First-principles data

formula  symmetry  system  functional  result
Rh2Si2Se  P21, #4  -  r2SCAN+rVV10  cell volume per atom 15.7 A^3/atom
InN3O9  R-3c, #167  start: r²SCAN  GW (G₀W₀@r2SCAN)  calculated band-gap energy 7.19 eV